Simulation summary

We ran PBEsol on HSE06 geometries on Fe on Ga's site next to S on N's site in wurtzite GaN (P63mc) (charge 0, spin 2, about Cs symmetry, nucleus: Ga with 4 N at 1.95 to 1.96 Å, 4.76 Å from the atom with the most spin) (remark: the isotropic part lacks core polarization) and found that its isotropic hyperfine parameter a(⁶⁹Ga) is 15.6 MHz and its ⁶⁹Ga anisotropic hyperfine parameter b (A∥ = a + 2b) is 1.02 MHz. When a pair made of a nitrogen atom occupying an oxygen lattice site and a strontium atom occupying a zirconium lattice site in monoclinic ZrO₂ (P2₁/c, No. 14) (q = +2, S = 1/2, 3-fold coordinated O site with a mean Zr–O distance of 2.09 Å, approximate C1 symmetry) is calculated with DD-PBE0 on HSE06 geometries, the spin population summed over all N atoms is 0.64 electrons, the spin population summed over all O atoms is 0.35 electrons, the spin population summed over all Sr atoms is 0.00 electrons and the spin population summed over all Zr atoms is 0.01 electrons. When the dissociation of adsorbed HCOOH into adsorbed COOH and H on Ru(0001) with 1.9 preadsorbed Cp ligands per nm² (simulation cell of 1.59 nm² in the surface plane) is calculated with optB88-vdW//rev-vdW-DF2 (remark: the same calculation in rev-vdW-DF2 missed its lab check on clean surfaces' barriers; the clean surface's cell may differ in width), the difference in gas-referenced transition-state energy between the covered and clean surfaces (covered − clean) is 0.03 eV. When Se on Si's site next to interstitial F in diamond cubic Si (Fd-3m) (charge 0, spin 1/2, about Cs symmetry, nucleus: Si with 3 Si at 2.34 Å and 1 Se at 2.41 Å, 4.15 Å from the atom with the most spin) is calculated with HSE06 (remark: probably depends on the cell's size; sensitive to the k-mesh; the isotropic part lacks core polarization), the ²⁹Si isotropic hyperfine coupling constant is -4.63 MHz and the anisotropic ²⁹Si hyperfine constant b (A∥ = a + 2b) is -6.43 MHz. We ran PBEsol ΔSCF on r²SCAN+rVV10 geometries on a Si atom (bonded to 4 O, and to Si of the surface) of intact adsorbed Si(OEt)4 on bare C54-TiSi2(001) (coverage 0.64 per nm²) (remark: not checked against measurements; the thin slab distorts; the surface is metastable, as it has a lower form) and found that its core-level Si 2p3/2 binding-energy shift (relative to Si bonded to 4 O in gaseous Si(OEt)4, after adding the adsorbate-free surface's work function) is -1.98 eV. We ran rev-vdW-DF2//r²SCAN+rVV10 on the reaction O-GaMe2* + OH → O-GaMe(CH2)* + H2O (hydrogen abstraction by a radical; following O-H* + GaMe3 → O-GaMe2* + CH4; the grafted Ga is bonded to one O and one OH of the surface) on low-cristobalite SiO₂(101) carrying 4.9 single (Q³) SiOH groups per 100 Å² (periodic cell with a 1.63 nm² cross section) (remark: not checked against measurements; no other adsorption site was searched) and found that its binding energy of the reactant to the surface (negative if bound) is -0.62 eV. We ran HISS on a zinc atom occupying a titanium lattice site in anatase TiO₂ (I4₁/amd, No. 141) (M_tot = 1 μ_B at q = +1, M_tot = 0 μ_B at q = 0) (remark: the same atoms are lower as another defect; such values missed their lab check) and found that its E_rel (q = +1, from the q = 0 geometry) is 1.62 eV, its Huang–Rhys S of the final charge state +1 after a vertical transition at the geometry of charge state 0 is 36, its energy of the effective phonon mode at charge +1, 1D configuration coordinate for the +1/0 transition is 40 meV, its E_rel (q = 0, from the q = +1 geometry) is 1.70 eV, its Huang–Rhys S of the final charge state 0 after a vertical transition at the geometry of charge state +1 is 35 and its energy of the effective phonon mode at charge 0, 1D configuration coordinate for the +1/0 transition is 45 meV. We ran ωB97X-D3(BJ) on Hf(CH₃O)₄ + GeH₄ → HfH(CH₃O)₃ + GeH₃OCH₃ (gas-phase ligand exchange) and found that its new Hf–H bond length in the first product is 1.87 Å, its Hf-H Mayer BO (bond formed, product 1) is 0.95, its Hirshfeld charge of Hf in the first product is 0.79 e, its d(Ge–O) of the new bond in the second product is 1.78 Å, its MBO of the newly formed Ge–O bond in product 2 is 0.99 and its q_Hirshfeld(Ge) in product 2 is 0.38 e. We ran r2SCAN on a copper atom occupying an yttrium lattice site in C-type Y₂O₃ (Y site type: 6 × O at mean 2.28 Å, spin polarization 1 μB at q = +1 and 2 μB at q = 0, metastable minimum used for q = 0) (remark: a lower electronic state was found; one vibration describes it poorly; the host also self-traps holes; from an extrapolated curve; such barriers missed their lab check, and real ones can be far lower) and found that its classical barrier to hole trapping by the defect in charge state 0, from configuration-coordinate curves is 0.19 eV and its Marcus activation energy for hole capture by the defect in charge state 0 is 0.16 eV. When Te migration by the vacancy mechanism in 3C-SiC (F-43m) (path: the lowest for long-range travel, on Si's site, paired with a vacancy of Si, charge +1) is calculated with r2SCAN (remark: a rival form or path lies close; not checked against measurements), the lowest principal value of the elastic dipole difference, saddle point minus orientation-averaged ground state (positive = expansive) is 5.5 eV, the intermediate principal value of the saddle-point elastic dipole tensor relative to the orientation-averaged ground state (positive = expansive) is 20.8 eV and the maximum eigenvalue of the elastic dipole difference P_saddle − ⟨Pgs⟩, with ⟨ ⟩ the average over orientations (positive = expansive) is 27.2 eV. We ran r²SCAN with HSE06 band edges on a palladium interstitial defect in tetragonal perovskite BaTiO₃ (chemical potentials referenced to the elemental phases) (remark: the perfect host is probably unstable at 0 K; a lower state may be missing; not checked against measurements) and found that its defect formation enthalpy with the Fermi energy at midgap is 2.95 eV and its most stable charge state with the Fermi level at midgap is 2 e. When the protolytic elimination of C₂H₆ from Al(C₂H₅)(OH)₂ + H₂O to form Al(OH)₃ in the gas phase is calculated with ωB97M-V//ωB97X-D3(BJ), the Eckart transmission coefficient for the highest-energy transition state at 100 °C is 1, the Eckart transmission coefficient for the highest-energy transition state at 200 °C is 1, the Eckart transmission coefficient for the highest-energy transition state at 300 °C is 1 and the Eckart transmission coefficient for the highest-energy transition state at 400 °C is 1. We ran rev-vdW-DF2 on a bilayer of PtSSe (S-Pt-Se from the bottom) on PtSe2 sliding from AbC AcB to AbC BaC stacking (sites lettered from the bottom, anions in capitals, strained to a common lattice) (remark: not checked against measurements; sensitive to the choice of valence shells) and found that its Eb in AbC BaC stacking is 23.05 meV Å⁻², its interlayer sliding barrier, starting from the AbC BaC stacking is 36.96 meV per unit cell, its sliding barrier per area out of AbC BaC stacking is 3.171 meV Å⁻², its interlayer sliding barrier, starting from the AbC AcB stacking is 23.52 meV per unit cell and its τ_max for interlayer sliding out of AbC BaC stacking is 714 MPa. When bulk AlSb (F-43m) in which 1.56% of the antimony sites are occupied by oxygen (impurity density 2.7×10²⁰ cm⁻³) (neutral-dopant supercell, cell held at the pristine r2SCAN+rVV10 lattice, point symmetry 3m at the site, spin-orbit coupling omitted) is calculated with LAK on r²SCAN geometries (remark: not checked against measurements), the EV(doped) − EV(undoped) with the host cores aligned is -0.020 eV, the spectral weight PKm(k) of the valence band edge state is 79 %, the O-projected weight of the valence-band edge is 0.4 %, the valence band edge spin splitting (minority minus majority) is 0.017 eV, the ΔE_CBM (doped minus undoped, host cores aligned) is 0.012 eV and the spectral weight PKm(k) of the conduction band edge state is 88 %. When the surface reaction in which Rh(chd)* and O* give Rh(cyclo[CH₂CHCHCHCHCH])* and OH* on a Rh(100) slab (chd: 1,3-cyclohexadiene) is calculated with harmonic transition-state theory on optB88-vdW//rev-vdW-DF2 (remark: the same calculation in rev-vdW-DF2 missed its lab check on barriers; a lower path, on which other bonds change too, may exist), the log₁₀(k1/s⁻¹), forward step, per site with θ = 1 for each adsorbed reactant, T = 200 °C is 3.1, the log₁₀(k1/s⁻¹), forward step, per site with θ = 1 for each adsorbed reactant, T = 300 °C is 4.8 and the log₁₀(k1/s⁻¹), forward step, per site with θ = 1 for each adsorbed reactant, T = 400 °C is 6.0. When the etch step HF(g) → F (on 1 Mo) + H (on 1 N) (HF splitting its H-F bond, starting over Mo and N) on bare β-Mo2N(001) (1.44 nm² cell) is calculated with r²SCAN+rVV10 (remark: its electronic state is in doubt; r2SCAN+rVV10's magnetism here may be an artefact; the surface is metastable, as it has a lower form), the F-H separation at the saddle point (bond broken in the reaction) is 1.12 Å and the minimum possible magnitude of the TS imaginary frequency is 729 cm-1.